Simulation summary

formula; space group; case; functional; remark; substitution energy [eV]
Ga5AlP3As3; P3m1, trigonal; Zn incorporated on the Ga sublattice (site 1 of 5), sublattice concentration 1/15; DFT (LDA); doubtful: it includes the strain energy of another functional's geometry; 0.69